Simulation summary

Task: estimate the PET-MAD-S 1.6 (machine-learned potential) result for SnZr2N (R-3m).
Answer: Hill-averaged shear modulus G_H 52.95 GPa, VRH Young's modulus 139.5 GPa, c11 187.0 GPa, c12 89.27 GPa, c13 92.84 GPa and c33 227.6 GPa

Task: estimate the PET-OMat-S (machine-learned potential) result for AgSrSi (P6_3/mmc).
Answer: Hill-averaged shear modulus G_H 21.22 GPa, VRH Young's modulus 55.34 GPa, c11 86.81 GPa, c12 51.50 GPa, c13 25.70 GPa and c33 60.91 GPa

Task: estimate the MACE-MPA-0 (machine-learned potential) result for Pt2Nb3Ti3 (Pmm2).
Answer: Hill-averaged shear modulus G_H 79.17 GPa, VRH Young's modulus 209.5 GPa, Poisson's ratio (Voigt–Reuss–Hill average) 0.323, isotropic aggregate V_P 5.492 km/s, S-wave velocity of the polycrystalline material 2.808 km/s and Θ_D (elastic) 365.7 K

Q: What does PET-MAD-S 1.6 (machine-learned potential) give for SnPb2CdTe4 (P2/m)?
A: The Hill-averaged shear modulus G_H is 19.91 GPa, the VRH Young's modulus is 51.35 GPa, the Poisson's ratio (Voigt–Reuss–Hill average) is 0.289, the isotropic aggregate V_P is 3.023 km/s, the S-wave velocity of the polycrystalline material is 1.646 km/s and the Θ_D (elastic) is 171.0 K.

Q: What does PET-OMAD-S (machine-learned potential) give for Rb4HI3 (Pm-3m)?
A: The Hill-averaged shear modulus G_H is 6.06 GPa, the VRH Young's modulus is 15.62 GPa, the highest Γ-point phonon frequency of the simulation cell is 239.9 cm^-1, the Poisson's ratio (Voigt–Reuss–Hill average) is 0.289, the isotropic aggregate V_P is 2.490 km/s and the S-wave velocity of the polycrystalline material is 1.356 km/s.

Q: What does SevenNet-l3i5 (machine-learned potential) give for ZnPd2Ba (R-3m)?
A: The Hill-averaged shear modulus G_H is 17.65 GPa, the VRH Young's modulus is 46.97 GPa, the c11 is 83.33 GPa, the c12 is 30.47 GPa, the c13 is 27.51 GPa and the c33 is 78.72 GPa.

Task: estimate the Stillinger-Weber (force field) result for HgCd3S3Se (R3m).
Answer: Hill-averaged shear modulus G_H 34.24 GPa, VRH Young's modulus 86.35 GPa, c11 109.3 GPa, c12 38.51 GPa, c13 33.75 GPa and c33 111.3 GPa

Task: estimate the DFT-PBEsol result for In3Al3P2Sb4 (P3m1).
Answer: Hill-averaged shear modulus G_H 26.40 GPa, VRH Young's modulus 68.17 GPa, c11 91.90 GPa, c12 39.79 GPa, c13 28.73 GPa and c33 111.3 GPa

Q: What does PET-MAD-S 1.6 (machine-learned potential) give for Ga3AlRb4Si2Ge2 (Imm2)?
A: The Hill-averaged shear modulus G_H is 24.19 GPa, the VRH Young's modulus is 58.25 GPa, the highest Γ-point phonon frequency of the simulation cell is 434.0 cm^-1, the energy of mixing ΔE_mix (reference states: Rb2Ga2SiGe and Rb2Al2SiGe, both in space group P-6m2) is 2.728 meV/atom, the Poisson's ratio (Voigt–Reuss–Hill average) is 0.204 and the isotropic aggregate V_P is 4.231 km/s.

Task: estimate the PET-OMAD-S (machine-learned potential) result for Ga2In4P3As3 (P3m1).
Answer: Hill-averaged shear modulus G_H 29.54 GPa, VRH Young's modulus 76.37 GPa, c11 106.0 GPa, c12 41.56 GPa, c13 34.67 GPa and c33 119.5 GPa

Task: estimate the DFT-PBEsol result for Li2RbCs3P2 (Pm).
Answer: Hill-averaged shear modulus G_H 6.14 GPa, VRH Young's modulus 16.36 GPa, Poisson's ratio (Voigt–Reuss–Hill average) 0.332, isotropic aggregate V_P 2.629 km/s and S-wave velocity of the polycrystalline material 1.320 km/s

Q: What does SevenNet-l3i5+D3(BJ) (machine-learned potential) give for Cd2YAsO6 (R3)?
A: The Hill-averaged shear modulus G_H is 64.47 GPa, the VRH Young's modulus is 169.7 GPa, the c11 is 283.1 GPa, the c12 is 141.3 GPa, the c13 is 109.7 GPa and the c33 is 167.5 GPa.

Q: What does DFT-PBEsol give for VLuBa2O6 (Fm-3m)?
A: The Hill-averaged shear modulus G_H is 89.46 GPa, the VRH Young's modulus is 225.4 GPa, the c11 is 294.7 GPa, the c12 is 87.40 GPa and the c44 is 81.08 GPa.

Q: What does PET-OMAD-S (machine-learned potential) give for Al3Ga4P7 (R3m)?
A: The Hill-averaged shear modulus G_H is 43.98 GPa, the VRH Young's modulus is 111.6 GPa, the c11 is 147.8 GPa, the c12 is 50.88 GPa, the c13 is 42.00 GPa and the c33 is 157.5 GPa.

Task: estimate the PET-MAD-S 1.6+D3(BJ) (machine-learned potential) result for CsAsTe2 (R3m).
Answer: Hill-averaged shear modulus G_H 17.00 GPa, VRH Young's modulus 43.13 GPa, c11 47.98 GPa, c12 21.23 GPa, c13 20.11 GPa and c33 62.65 GPa

Task: estimate the PET-OMAD-S (machine-learned potential) result for ZnK4Sb2 (R-3m).
Answer: Hill-averaged shear modulus G_H 3.01 GPa, VRH Young's modulus 8.36 GPa, c11 21.17 GPa, c12 7.86 GPa, c13 6.23 GPa and c33 31.20 GPa

Task: estimate the MACE-MPA-0 (machine-learned potential) result for AlCo2Si (Fm-3m).
Answer: Hill-averaged shear modulus G_H 101.7 GPa, VRH Young's modulus 266.3 GPa, c11 319.5 GPa, c12 189.7 GPa, c44 137.4 GPa and Poisson's ratio (Voigt–Reuss–Hill average) 0.309

Task: estimate the DFT-PBEsol result for magnesium metagermanate (MgGeO3) (R32).
Answer: Hill-averaged shear modulus G_H 102.2 GPa, VRH Young's modulus 258.6 GPa, c11 319.5 GPa, c12 128.9 GPa and c13 100.0 GPa

Q: What does DFT-PBEsol give for Al2Ga2Sr2TeS7 (Cm)?
A: The Hill-averaged shear modulus G_H is 20.59 GPa, the VRH Young's modulus is 51.86 GPa, the highest Γ-point phonon frequency of the simulation cell is 457.4 cm^-1, the energy of mixing ΔE_mix (reference states: SrGaAlTe4 and SrGaAlS4, both in space group P4/nbm) is 20.17 meV/atom, the Poisson's ratio (Voigt–Reuss–Hill average) is 0.259 and the isotropic aggregate V_P is 4.211 km/s.

Task: estimate the PET-OMat-S (machine-learned potential) result for BiLi2Rb (R3m).
Answer: Hill-averaged shear modulus G_H 5.71 GPa, VRH Young's modulus 15.02 GPa, c11 40.47 GPa, c12 7.43 GPa, c13 1.41 GPa and c33 25.68 GPa

Q: What does DFT-PBEsol give for Fr2Ag2TiTe4 (C222)?
A: The Hill-averaged shear modulus G_H is 12.33 GPa, the VRH Young's modulus is 31.20 GPa, the highest Γ-point phonon frequency of the simulation cell is 274.9 cm^-1, the Poisson's ratio (Voigt–Reuss–Hill average) is 0.266, the isotropic aggregate V_P is 2.450 km/s and the S-wave velocity of the polycrystalline material is 1.384 km/s.

Q: What does PET-OMAD-S (machine-learned potential) give for Mo2W (Fmmm)?
A: The Hill-averaged shear modulus G_H is 102.3 GPa, the VRH Young's modulus is 272.6 GPa, the Poisson's ratio (Voigt–Reuss–Hill average) is 0.333, the isotropic aggregate V_P is 5.508 km/s, the S-wave velocity of the polycrystalline material is 2.758 km/s and the Θ_D (elastic) is 369.7 K.

Q: What does DFT-PBEsol give for Ga2InAg3O6 (C2/m)?
A: The Hill-averaged shear modulus G_H is 43.22 GPa, the VRH Young's modulus is 117.8 GPa, the highest Γ-point phonon frequency of the simulation cell is 637.1 cm^-1, the energy of mixing ΔE_mix (reference states: AgInO2 and AgGaO2, both in space group R-3m) is 12.95 meV/atom, the Poisson's ratio (Voigt–Reuss–Hill average) is 0.363 and the isotropic aggregate V_P is 5.242 km/s.

Task: estimate the PET-MAD-S 1.6 (machine-learned potential) result for GaNa2I3 (Immm).
Answer: Hill-averaged shear modulus G_H 8.48 GPa, VRH Young's modulus 21.72 GPa, Poisson's ratio (Voigt–Reuss–Hill average) 0.281, isotropic aggregate V_P 2.628 km/s, S-wave velocity of the polycrystalline material 1.450 km/s and Θ_D (elastic) 148.4 K

Q: What does PET-OMat-S (machine-learned potential) give for Cu7Pd (Fm-3m)?
A: The Hill-averaged shear modulus G_H is 49.70 GPa, the VRH Young's modulus is 133.4 GPa, the c11 is 177.9 GPa, the c12 is 123.1 GPa, the c44 is 74.00 GPa and the Poisson's ratio (Voigt–Reuss–Hill average) is 0.343.

Task: estimate the PET-OMat-S+D3(BJ) (machine-learned potential) result for Ga3Sc4N7 (Immm).
Answer: Hill-averaged shear modulus G_H 110.3 GPa, VRH Young's modulus 281.1 GPa, Poisson's ratio (Voigt–Reuss–Hill average) 0.274, isotropic aggregate V_P 8.047 km/s, S-wave velocity of the polycrystalline material 4.493 km/s and Θ_D (elastic) 678.6 K

Task: estimate the PET-OMat-S (machine-learned potential) result for BiYCd2O6 (R3).
Answer: Hill-averaged shear modulus G_H 51.78 GPa, VRH Young's modulus 136.6 GPa, c11 215.0 GPa, c12 110.9 GPa, c13 86.93 GPa and c33 156.6 GPa

Q: What does SevenNet-0 (machine-learned potential) give for SnCu2ZnTe3Se (Cm)?
A: The Hill-averaged shear modulus G_H is 11.91 GPa, the VRH Young's modulus is 32.91 GPa, the Poisson's ratio (Voigt–Reuss–Hill average) is 0.382, the isotropic aggregate V_P is 3.307 km/s, the S-wave velocity of the polycrystalline material is 1.445 km/s and the Θ_D (elastic) is 159.7 K.

Q: What does DFT-HSE06 give for InSnRbCl6 (P312)?
A: The Hill-averaged shear modulus G_H is 3.51 GPa, the VRH Young's modulus is 9.66 GPa, the c11 is 24.40 GPa, the c12 is 19.86 GPa, the c13 is 8.59 GPa and the c33 is 11.50 GPa.

Q: What does MACE-MPA-0 (machine-learned potential) give for VCu2 (Immm)?
A: The Hill-averaged shear modulus G_H is 56.00 GPa, the VRH Young's modulus is 149.3 GPa, the Poisson's ratio (Voigt–Reuss–Hill average) is 0.334, the isotropic aggregate V_P is 5.327 km/s, the S-wave velocity of the polycrystalline material is 2.662 km/s and the Θ_D (elastic) is 383.4 K.

Task: estimate the DFT-PBEsol result for AlGa2ScO6 (R-3).
Answer: Hill-averaged shear modulus G_H 99.95 GPa, VRH Young's modulus 253.3 GPa, c11 381.9 GPa, c12 145.1 GPa and c13 84.44 GPa

Task: estimate the SOGGA11 result for Na2RbKS2 (P4mm).
Answer: Hill-averaged shear modulus G_H 7.71 GPa, VRH Young's modulus 19.82 GPa, c11 32.35 GPa, c12 1.47 GPa and c13 12.10 GPa